Task: estimate the mBJ result for Pb3ZnTe4 (P-43m).
Answer: onset of strong absorption (10 per μm) 2.094 eV, reflectance at 589 nm 35.14 %, refractive index at 589 nm 3.844, extinction coefficient at 589 nm 0.494, refractive index at 193 nm 0.818 and extinction coefficient at 193 nm 1.574

Task: estimate the rev-vdW-DF2 result for InSbSeTe2 (R3m).
Answer: onset of strong absorption (10 per μm) 1.029 eV, reflectance at 589 nm 55.87 %, refractive index at 589 nm 4.620, extinction coefficient at 589 nm 3.208, refractive index at 193 nm 1.421 and extinction coefficient at 193 nm 1.630

Task: estimate the r2SCAN result for RbICl6 (R-3m).
Answer: onset of strong absorption (10 per μm) 2.325 eV, refractive index at 589 nm 2.971, refractive index at 193 nm 0.758 and extinction coefficient at 193 nm 0.000

Task: estimate the RS-DDH result for lead(II) sulfide (PbS) (Cmcm).
Answer: onset of strong absorption (10 per μm) 2.119 eV, reflectance at 589 nm 40.83 %, refractive index at 589 nm 4.495, refractive index at 193 nm 1.213 and extinction coefficient at 193 nm 2.003
As measured, PbS (Fm-3m) has a refractive index of 4.19 (at 6000 nm).

Q: What does B1WC give for ordered SrHf0.5Ti0.5O3 (P4/mmm)?
A: The onset of strong absorption (10 per μm) is 4.461 eV, the reflectance at 589 nm is 13.11 %, the refractive index at 589 nm is 2.135, the extinction coefficient at 589 nm is 0.000, the refractive index at 193 nm is 2.034 and the extinction coefficient at 193 nm is 0.581.

Task: estimate the HSE06 result for Mg2PbO4 (C2/m).
Answer: onset of strong absorption (10 per μm) 3.636 eV, reflectance at 589 nm 11.72 %, refractive index at 589 nm 2.041, extinction coefficient at 589 nm 0.000, refractive index at 193 nm 1.868 and extinction coefficient at 193 nm 0.561

Task: estimate the r²SCANh result for Sn3HfS3Se5 (P3m1) (+2% (0001) biaxial strain, out-of-plane dimension fixed).
Answer: onset of strong absorption (10 per μm) 2.479 eV, reflectance at 589 nm 28.94 %, refractive index at 589 nm 3.328, extinction coefficient at 589 nm 0.052, refractive index at 193 nm 2.443 and extinction coefficient at 193 nm 2.150

Task: estimate the LDA result for Ba3As2S8 (P-3m1) ((0001) in-plane biaxial strain of +1.5%).
Answer: onset of strong absorption (10 per μm) 2.855 eV, reflectance at 589 nm 22.71 %, refractive index at 589 nm 2.812, extinction coefficient at 589 nm 0.145, refractive index at 193 nm 1.982 and extinction coefficient at 193 nm 2.057

Task: estimate the mBJ result for Na2Li2TiS2O2 (C2/m) (external pressure of 16 GPa).
Answer: onset of strong absorption (10 per μm) 2.144 eV, reflectance at 589 nm 23.72 %, refractive index at 589 nm 2.836, extinction coefficient at 589 nm 0.397, refractive index at 193 nm 1.969 and extinction coefficient at 193 nm 0.953

Task: estimate the optPBE-vdW result for hexagonal diamond silicon (P63/mmc).
Answer: onset of strong absorption (10 per μm) 2.449 eV, reflectance at 589 nm 40.48 %, refractive index at 589 nm 4.498, extinction coefficient at 589 nm 0.061, refractive index at 193 nm 0.852 and extinction coefficient at 193 nm 2.681
Experimentally, Si (Fd-3m) has a refractive index of 3.5 (typical value).

Q: What does HSE03 give for SrCu2O4 (I41/a)?
A: The onset of strong absorption (10 per μm) is 2.284 eV, the reflectance at 589 nm is 28.81 %, the refractive index at 589 nm is 3.311, the extinction coefficient at 589 nm is 0.139, the refractive index at 193 nm is 1.308 and the extinction coefficient at 193 nm is 0.710.

Q: What does Hartree-Fock give for ZnTe (P42/mnm) (+4.5% shear strain between [110] and [001])?
A: The onset of strong absorption (10 per μm) is 8.462 eV, the reflectance at 589 nm is 10.85 %, the refractive index at 589 nm is 1.982, the extinction coefficient at 589 nm is 0.000, the refractive index at 193 nm is 2.275 and the extinction coefficient at 193 nm is 0.000.
Experimentally, unstrained ZnTe (cubic, point group -43m, F-43m) has a refractive index of 2.93 (single crystal, at 690 nm).

Task: estimate the DD-RSH-CAM result for B6NP5 (Pmm2) ((001) in-plane biaxial strain of +1.5%).
Answer: onset of strong absorption (10 per μm) 4.162 eV, reflectance at 589 nm 24.90 %, refractive index at 589 nm 2.992, extinction coefficient at 589 nm 0.019, refractive index at 193 nm 4.518 and extinction coefficient at 193 nm 1.950

Task: estimate the r²SCAN+rVV10 result for AuNCO (Pm).
Answer: onset of strong absorption (10 per μm) 1.950 eV, reflectance at 589 nm 26.16 %, refractive index at 589 nm 2.965, extinction coefficient at 589 nm 0.585, refractive index at 193 nm 1.728 and extinction coefficient at 193 nm 1.724

Q: What does OFR2 give for Sr2Ca2Bi2Se (I4/mmm)?
A: The onset of strong absorption (10 per μm) is 1.495 eV, the reflectance at 589 nm is 39.84 %, the refractive index at 589 nm is 3.942, the extinction coefficient at 589 nm is 1.337, the refractive index at 193 nm is 0.928 and the extinction coefficient at 193 nm is 1.310.

Task: estimate the GW (G0W0 from HSE06) result for CdSe (I-43m).
Answer: onset of strong absorption (10 per μm) 3.218 eV, reflectance at 589 nm 16.04 %, refractive index at 589 nm 2.336, extinction coefficient at 589 nm 0.000, refractive index at 193 nm 2.372 and extinction coefficient at 193 nm 1.575
Experiment gives CdSe (phase not stated) a refractive index of 2.45 (wavelength 1-8 um).